DFT results

| crystal | space group | system | theory | result |
|---|---|---|---|---|
| NdMnN2 | I-42d | - | r2SCAN | formation enthalpy -0.9 eV atom⁻¹ |
| MoSbO5 | Pc | - | r2SCAN+rVV10 | formation enthalpy -1.8 eV atom⁻¹ |
| Rh5AuC4 | P-1 | - | r2SCAN | average volume per atom 13 Å3/atom |
| GaSi2 | P-3m1 | - | r2SCAN | density 3.88 g/cc; E_compound − E_competing phases 325 meV/atom; atomisation energy per atom 3.73 eV atom⁻¹; DOS(EF) 0.35 per eV per atom |
| Ge5Te3 | R-3m | - | r2SCAN+rVV10 | average volume per atom 27 Å3/atom |
| Li5N | C2/m | NSP calculation | r2SCAN | calculated bandgap 0.0 eV |
| HgWI6 | P-1 | - | HSE06+D3 | average volume per atom 37 Å3/atom |
| Nb3V2Te4 | P2/m | - | r2SCAN | maximum atomic magnetic moment μ_max 1.26 Bohr magnetons; magnetization 0.00 T; magnitude of the spin polarization at the Fermi level 0.00 %; FM stabilisation energy against the most favourable competing order -43 meV per magnetic atom |
| GaS2 | P2_1 | - | r2SCAN+rVV10 | calculated bandgap 1.6 eV |
| Ti3Mn8Sn5 | Pm-3m | - | r2SCAN | formation enthalpy -0.1 eV atom⁻¹ |
| Ba7Mo4Tc4O24 | P-43m | - | r2SCAN | maximum atomic magnetic moment μ_max 1.30 Bohr magnetons; magnetization 0.14 T; magnitude of the spin polarization at the Fermi level 100 %; FM stabilisation energy against the most favourable competing order 41 meV per magnetic atom |
| Ni3InIO8 | P-1 | - | r2SCAN+U | formation enthalpy -0.8 eV atom⁻¹ |
| In3MoO6 | Ibca | - | r2SCAN+U | average volume per atom 13 Å3/atom |
| ZnFeO2 | P-4m2 | - | r2SCAN+U | shear modulus 27 GPa; Young modulus 76 GPa |
| W2Tc2H3 | Pbam | (110) surface | r2SCAN | E_surf 2.3 J m-2 |
| TiV2N3 | P-3m1 | double counting: following, bands: r2scan, kelvin: 600 | r2SCAN+DMFT at 600 K | magnetic-ion contribution to the states at the poorer edge of the DMFT gap (0 if there is no gap or a wide band sets it) 0.00 % |